{"formula": "zinc blende Zn₀.₆₇Mg₀.₃₃O doped with Ge on 4.17% of cation sites, charge-compensated by cation vacancies on 4.17% of cation sites", "case": "unstressed, disorder represented by a single Zn₂₈Mg₁₆Ge₂O₄₈ quasirandom cell", "xc": "DFT-PBEsol", "remark": "not checked against measurements", "a [angstrom]": 4.564}